Compound, Symmetry, Case, measured, Functional, Remark, Result
Os4AlSi3, P4/mmm, (103) surface, -, r2SCAN meta-GGA, -, surface energy per unit area 2.3 J m-2
ZrNbC, P4/nmm, -, -, DFT (PBEsol), -, net spin moment 0.0 μ_B/atom
KCdGaAs₂, Pnma, -, -, HSE06+D3, -, average volume per atom 24 Å3/atom
TmAgTe2, P-3m1, -, -, HSE06 hybrid DFT, 4f levels left out, calculated minimum vertical gap between the valence and conduction bands 1.89 eV; calculated band gap with SOC 0.91 eV
LiScIrSb (111) surface, F4̄3m, -, -, r2SCAN meta-GGA, may be polar, surface energy per unit area 1.2 J m-2
PtTiO₄, Cmmm, temperature: 300, -, r2SCAN+U, -, phonon thermal conductivity in the c direction at 300 K from the BTE with r2SCAN+U force constants 48.27 W/m·K
Heusler Ru₂HfSn, -, -, -, r2SCAN meta-GGA, -, ρ 12.63 g/cc; cohesive energy Ec 6.24 eV per atom; Fermi-level density of states 0.035 per eV per atom
CuFe₇Au₆O₁₄, R3̄, "temperature: 300, grain: 50", -, "Boltzmann equation in PET-OMat, on a structure that the potential relaxed and DFT didn't", -, "MLIP-BTE ratio of four-phonon to total scattering for heat-conducting modes at T = 300 K 10.1 %; phonon mean free path at 50% cumulative lattice thermal conductivity at 300 K (BTE, machine-learning potential) 123.8 nm; 300 K lattice thermal conductivity (LTC) along a from the Peierls–Boltzmann equation using a machine-learned potential 12.14 W/m·K; b-axis lattice thermal conductivity at 300 K (machine-learned interatomic potential, phonon BTE) 12.14 W/m·K; c-axis lattice thermal conductivity at 300 K from the Boltzmann transport equation with a machine-learned potential 23.15 W/m·K; direction-averaged κL for 50 nm grains at 300 K from the phonon BTE with an MLIP 6.43 W/m·K"
LiYS₂ (0001) surface, R3̄m, -, -, r2SCAN meta-GGA, may be polar, surface energy per unit area 1.3 J m-2
Ti₂GeSi₃, C2, -, -, r2SCAN meta-GGA, -, E_f -0.5 eV per atom
KVWO₆, Pna2₁, -, -, r2SCAN meta-GGA, -, ρ 4.54 g/cc; signed distance to the hull of all other phases (positive above) 13 meV atom⁻¹; cohesive energy Ec 5.81 eV per atom
MgZn₃Sb₄, P2₁, -, -, r2SCAN meta-GGA, -, B0 50 GPa
MnRhO₄, I4₁md, -, -, r2SCAN+U, -, average volume per atom 10 Å3/atom
rock-salt YTe, Fm-3m, -, -, r2SCAN meta-GGA, -, net spin moment 0.0 μ_B/atom
ilmenite-type CuVO₃, R3̄, "gap: G0W0, wavelength: 589, thickness: 30", -, G0W0 from r2SCAN, -, calculated G0W0 band gap used for the scissor correction of the spectrum 0.46 eV
CsLiYTe₃ (110) surface, Cmcm, -, -, r2SCAN+rVV10, -, surface energy per unit area 0.3 J m-2
ZrSi2, Cmcm, (151) surface, ZrSi2 (Cmcm): work function 3.95 eV, r2SCAN meta-GGA, -, work function Φ 4.2 eV
TcCo₃Si₄, R3, -, -, r2SCAN meta-GGA, -, average volume per atom 12 Å3/atom
LiZrCoSi, F4̄3m, -, -, r2SCAN meta-GGA, -, E_f -0.5 eV per atom
TiGe₂O₆, Pnnm, -, -, r2SCAN meta-GGA, without LO-TO splitting, highest optical phonon frequency at Γ 836 cm^-1
nickel stannate (NiSnO₃), R3̄, -, -, HSE06 hybrid DFT, -, "ω of the strongest Raman mode in HSE06 649 cm^-1; HSE06 Raman efficiency of the most intense line above 50 cm⁻¹ 288.5 10⁻⁹ per cm and steradian; HSE06 differential Raman cross section per unit volume summed over all non-LO lines above 50 cm⁻¹ 402.7 10⁻⁹ per cm and steradian; fraction of the total integrated Raman intensity in the strongest peak (HSE06) 72 %; maximum phonon frequency ω_max at Γ (HSE06, no NAC) 649 cm^-1"
Mg₁₅CdTe₃₂, R3̄, -, -, "r2SCAN, on the structure from HSEsol, of the electrons alone, at long wavelengths", -, index of refraction computed with r²SCAN 2.989; birefringence Δn (r2SCAN) 0.035
MgZnAl2Sb2Te2, P21, -, -, r2SCAN meta-GGA, -, average volume per atom 30 Å3/atom
Ti₄Si₂N₇, R3̄m, -, -, r2SCAN meta-GGA, -, ρ 4.41 g/cc; cohesive energy Ec 6.34 eV per atom; Fermi-level density of states 0.243 per eV per atom